Computed values

According to DD-RSH-CAM, P at the O position in rutile TiO2 [P42/mnm, #136] (remark: this charge state isn't settled) has a Δr(P) from the lattice site, q = +7 of 1.68 Å.

According to HSE06 on r2SCAN geometries, an Zn atom inserted into amorphous Si2N2O (mean over the most stable site of each cell) (remark: not checked against measurements; a learned potential made the glass; the guest binds to a flaw of the glass in some cells) has a (0/+2) defect level above the top of the valence band of 1.75 eV.

According to r2SCAN, an O atom (bonded to 2 In and 1 Ga at 1.82 to 2.13 Å) in amorphous In-Ga-Zn oxide (In:Ga:Zn = 3:1:1) (defect-free, quenched sample 6) (remark: such values missed their lab check; a learned potential made the glass) has a ¹⁷O C_Q of 5.95 MHz and a quadrupole asymmetry parameter η of 0.34.

According to HISS, F at the O position next to the O vacancy in α-Al2O3 [R-3c, #167] (N↑ − N↓ equivalent to 0 μB at q = -1 and 1 μB at q = -2) (remark: the same atoms are lower as another defect; this method missed its lab check) has a (-2/-1) defect level above the top of the valence band of 8.69 eV and a (-2/-1) defect level below the bottom of the conduction band of 0.76 eV.

At the PBEsol on r2SCAN geometries level, dissolved Cd in V2N [P-31m] (rich limits set by the pure elements or spontaneous vacancies, ignoring other compounds) (remark: the same calculation in r2SCAN missed its lab check) shows an activation energy for V-vacancy-mediated diffusion at equilibrium under V-rich conditions, referenced to the most stable site of 5.39 eV and an activation energy for V-vacancy-mediated diffusion at equilibrium under N-rich conditions, referenced to the most stable site of 3.70 eV.

According to r2SCAN, Cl diffusion along the Σ27 (115)[1-10] symmetric tilt grain boundary in fcc Cu (remark: this method missed its lab check) has a total activation energy for diffusion along [1-10] of 0.98 eV, a total activation energy for diffusion along [55-2] of 1.30 eV, a change in diffusion activation energy from bulk to boundary (direction of lowest activation energy) of -0.46 eV and a Qgb,min − Q_bulk + E_seg of -0.98 eV.

At the r2SCAN+rVV10//rev-vdW-DF2 level, the reaction N2O* → NO* + N* on Rh(111) precovered with 3.0 CH2CHCH2 per nm² (1.01 nm² cell) (remark: the same calculation in rev-vdW-DF2 missed its lab check on clean surfaces' barriers; the slab's lower magnetic state isn't used) shows an activation barrier relative to the adsorbed reactant of 0.19 eV, a reverse activation barrier from the separately adsorbed products of 2.13 eV, a transition-state energy relative to the gas-phase reactant of -0.75 eV and a difference in gas-referenced transition-state energy between the covered and clean surfaces (covered − clean) of -0.12 eV.

At the r2SCAN + one-dimensional multiphonon theory with HSE06 coupling level, As at the O position in wurtzite ZnO [P63mc, #186] (N↑ − N↓ equivalent to 1 μB at q = +4 and 0 μB at q = +3) (remark: it has rearranged away from the named sites; one charge is never the lowest (negative U); the same atoms are lower as another defect; an unsure charge correction; one charge would lose its carrier to a band; from an extrapolated curve; other routes probably dominate; such values missed their lab check badly, and real capture can be far faster) shows an electron capture cross section by direct multiphonon emission at 300 K for the defect in charge state +4 of 3.2e-16 cm².